compound; space group; system; theory; remark; result
scheelite-type CaMoO₄; #88; (001) slab; band alignment in G0W0 (on r2SCAN's bands); -; "ionisation energy by G0W0 at the most stable face 8.86 eV; electron affinity by G0W0 at the most stable face 3.19 eV"
orthorhombic SrTeO₄; #60; (010) slab; band alignment in G0W0 (on r2SCAN's bands); about 1.4 eV more on a face of like energy; "ionisation energy by G0W0 at the most stable face 7.53 eV; electron affinity by G0W0 2.09 eV"